Task: estimate the r2SCAN-D4//ωB97X-D3(BJ) result for the gas-phase protolysis Mo(OH)2Cl2 + H2O → Mo(OH)3Cl + HCl (remark: the same calculation in ωB97M-V missed its lab check on activation energies; the saddle lies below the separated products).
Answer: activation enthalpy at 298 K relative to the separated reactants on the triplet surface -20.2 kJ mol⁻¹

Task: estimate the PBE0-D3(BJ)//ωB97X-D3(BJ) result for SiH₃N(CH₃)₂ + SnCl₄ → SiH₂ClN(CH₃)₂ + SnHCl₃ (gas-phase ligand exchange) (remark: not checked against measurements).
Answer: H(TS) − H(separated reactants) at 298 K on the singlet (S = 0) surface 71.8 kJ mol⁻¹

Task: estimate the ωB97M-V//ωB97X-D3(BJ) result for the gas-phase silylation Ni(Me-amd)2 + SiH4 → Ni(Me-amd)(SiH3) + HMe-amd (HMe-amd: N,N'-dimethylacetamidine, Me-amd: N,N'-dimethylacetamidinate) (remark: not checked against measurements; the saddle lies below the separated products).
Answer: activation enthalpy at 298 K relative to the separated reactants on the triplet surface 88.8 kJ mol⁻¹

Task: estimate the ωB97M-V//ωB97X-D3(BJ) result for the gas-phase ligand exchange Ti(N(CH3)2)2Cl2 + SiH3N(CH3)2 → Ti(N(CH3)2)3Cl + SiH3Cl (remark: not checked against measurements).
Answer: H(TS) − H(separated reactants) at 298 K on the singlet (S = 0) surface 51.7 kJ mol⁻¹

Task: estimate the ωB97M-V//ωB97X-D3(BJ) result for the gas-phase ligand exchange Al(CH3CH(CH3)O)(CH3)2 + SiCl(CH3)3 → Al(CH3)2Cl + Si(CH3)3(OCH(CH3)2) (remark: not checked against measurements).
Answer: H(TS) − H(separated reactants) at 298 K on the singlet (S = 0) surface -18.5 kJ mol⁻¹

Q: What does PBE0-D3(BJ)//ωB97X-D3(BJ) (ωB97X-V for some structures) give for the homogeneous gas reaction W(CH₃)₆ + O → W(CH₂)(CH₃)₅ + OH (abstraction by O) (remark: the same calculation in ωB97M-V missed its lab check on activation energies)?
A: The activation enthalpy at 298 K relative to the separated reactants on the triplet surface is -19.1 kJ mol⁻¹.

Q: What does PW6B95-D3(BJ)//ωB97X-D3(BJ) give for the gas-phase ligand exchange TaH3Cp2 + AlCl3 → TaH2Cp2Cl + AlHCl2 (remark: not checked against measurements; the saddle lies below the separated products)?
A: The H(TS) − H(separated reactants) at 298 K on the singlet (S = 0) surface is -9.0 kJ mol⁻¹.

Task: estimate the CCSD(T)//ωB97X-D3(BJ) result for the gas-phase silylation Sn(CH3)4 + Si2H6 → Sn(SiH3)(CH3)3 + SiH3CH3 (remark: not checked against measurements; its basis overbinds saddles with such heavy atoms, so the barrier is probably too low).
Answer: H(TS) − H(separated reactants) at 298 K on the singlet (S = 0) surface 280.1 kJ mol⁻¹